Computed values

[GGA-PBEsol] hexagonal TbH3O3, (0001) face, film thickness 3.5 Å: separation of the film's two opposite outermost atomic planes = 4.037 Å, minimum atomic pair distance r_min = 0.967 Å
[r2SCAN meta-GGA] orthorhombic Au4TiMg [Cmmm], (0 1 0) face, film thickness 8.6 Å (remark: doubtful): separation of the film's two opposite outermost atomic planes = 7.255 Å
[GGA-PBEsol] tetragonal MnCaAsH [P4/nmm], (1 0 0) face, film thickness 3.8 Å: separation of the film's two opposite outermost atomic planes = 2.351 Å, minimum atomic pair distance r_min = 2.201 Å
[r2SCAN meta-GGA] Ca3PbH2 [Cmcm], (110) surface, 20.8 Å film: separation of the film's two opposite outermost atomic planes = 19.81 Å, minimum atomic pair distance r_min = 2.182 Å
[r2SCAN meta-GGA] AgHS [Ama2], (110) surface, 6.5 Å film: separation of the film's two opposite outermost atomic planes = 5.739 Å, minimum atomic pair distance r_min = 1.344 Å
[HSE06 hybrid DFT] TlCO2H [Pnna], (001) surface, 11.7 Å film: separation of the film's two opposite outermost atomic planes = 10.68 Å, minimum atomic pair distance r_min = 1.107 Å
[r2SCAN meta-GGA] tetragonal ZnRh3Hf4 [I4/mmm], (1 0 0) face, film thickness 6.9 Å (remark: doubtful: the cells may differ in a second way, such as a distortion that only some of them made, so their differences needn't come from the stated change): separation of the film's two opposite outermost atomic planes = 5.494 Å
[r2SCAN meta-GGA] CoPtNiSi3 [R3m], (11-20) surface, 5.6 Å film (remark: doubtful: the cells may differ in a second way, such as a distortion that only some of them made, so their differences needn't come from the stated change): separation of the film's two opposite outermost atomic planes = 3.773 Å
[r2SCAN meta-GGA] BaFe2H6 [P6/mmm], (10-11) surface, 6.2 Å film: separation of the film's two opposite outermost atomic planes = 5.066 Å, minimum atomic pair distance r_min = 1.643 Å
[r2SCAN meta-GGA] tetragonal AlCu2Ag [P4mm], (1 1 0) face, film thickness 4.3 Å (remark: doubtful: the cells may differ in a second way, such as a distortion that only some of them made, so their differences needn't come from the stated change): separation of the film's two opposite outermost atomic planes = 2.341 Å
[r2SCAN meta-GGA] hexagonal TiAlSiN [P6_3mc], (10-10) face, film thickness 9.8 Å: separation of the film's two opposite outermost atomic planes = 10.37 Å
[r2SCAN meta-GGA] tetragonal Rh4Cr3 [I4/mmm], (1 0 0) face, film thickness 6.6 Å (remark: doubtful): separation of the film's two opposite outermost atomic planes = 5.274 Å
[HSE06 hybrid DFT] LuHOSe [P21/m], (100) surface, 15.2 Å film: separation of the film's two opposite outermost atomic planes = 13.87 Å, minimum atomic pair distance r_min = 0.970 Å
[GGA-PBEsol] EuHBr [P4/nmm], (100) surface, 10.1 Å film: separation of the film's two opposite outermost atomic planes = 8.457 Å, minimum atomic pair distance r_min = 2.305 Å
[r2SCAN meta-GGA] tetragonal Ni6SbTe2 [I4mm], (1 0 0) face, film thickness 5.6 Å (remark: doubtful: the cells may differ in a second way, such as a distortion that only some of them made, so their differences needn't come from the stated change): separation of the film's two opposite outermost atomic planes = 4.826 Å
[HSE06 hybrid DFT] SrHOI [P63mc], (11-20) surface, 6.3 Å film: separation of the film's two opposite outermost atomic planes = 5.393 Å, minimum atomic pair distance r_min = 0.960 Å
[HSE06 hybrid DFT] trigonal MgBaAsH [P3m1], (11-20) face, film thickness 4.5 Å: separation of the film's two opposite outermost atomic planes = 4.688 Å, minimum atomic pair distance r_min = 1.841 Å
[HSE06 hybrid DFT] rhombohedral RbHS [R3m], (11-20) face, film thickness 15.5 Å: separation of the film's two opposite outermost atomic planes = 14.13 Å, minimum atomic pair distance r_min = 1.344 Å
[HSE06 hybrid DFT] monoclinic Cs5H4Br [C2/m], (0 1 0) face, film thickness 9.1 Å: separation of the film's two opposite outermost atomic planes = 7.752 Å, minimum atomic pair distance r_min = 2.940 Å
[GGA-PBEsol] trigonal CuRh3Fe2 [P-3m1], (10-10) face, film thickness 3.6 Å (remark: doubtful: the cell's symmetry or starting geometry may have kept it from a lower structure): separation of the film's two opposite outermost atomic planes = 2.565 Å
[r2SCAN meta-GGA] laurionite-type BaHOCl, (0 1 0) face, film thickness 4.8 Å: separation of the film's two opposite outermost atomic planes = 3.998 Å, minimum atomic pair distance r_min = 0.968 Å
[HSE06 hybrid DFT] cubic CoCaNaH6 [F-43m], (1 1 0) face, film thickness 4.9 Å: separation of the film's two opposite outermost atomic planes = 4.348 Å, minimum atomic pair distance r_min = 1.526 Å
[r2SCAN meta-GGA] tetragonal PtMo4Ta5 [P4/mmm], (1 0 1) face, film thickness 12.6 Å: separation of the film's two opposite outermost atomic planes = 11.70 Å
[HSE06 hybrid DFT] monoclinic ZnNa2PH [P2_1/m], (1 0 0) face, film thickness 12.0 Å: separation of the film's two opposite outermost atomic planes = 10.56 Å, minimum atomic pair distance r_min = 1.735 Å